formula  space group  system  functional  remark  energy relative to wurtzite [meV atom⁻¹]
BeSe  P42/mnm, No. 136  -  LDA (VWN)  doubtful: it includes the strain energy of another functional's geometry  63.09
rock-salt GaN  Fm-3m  -  DFT (LDA)  doubtful: it includes the strain energy of another functional's geometry  451.4
CuCl  Fm-3m  -  PBEsol+D3  doubtful: it includes the strain energy of another functional's geometry  158.9
zinc-blende AlP  F-43m, No. 216  -  DFT-PBEsol  -  -3.18
layered hexagonal AlN  P63/mmc, No. 194  started as P63/mmc  DFT-r2SCAN  doubtful: it includes the strain energy of another functional's geometry  101.6
zinc-blende CdS  F-43m, No. 216  -  DFT (LDA)  -  1.02
GaP  P-6m2, No. 187  -  DFT-r2SCAN  doubtful: it includes the strain energy of another functional's geometry  661.2
BP  P63/mmc  -  rSCAN  doubtful: it includes the strain energy of another functional's geometry  1330
BCT-ZnO  -  -  rigid-ion Morse (force field)  -  23.69
B1 GaAs  -  -  DFT-PBEsol  doubtful: it includes the strain energy of another functional's geometry  253.1
InN  F-43m  -  DFT-PBEsol  -  10.86
AlSb  I-4m2, No. 119  -  PET-OMat-S (machine-learned potential)  -  233.6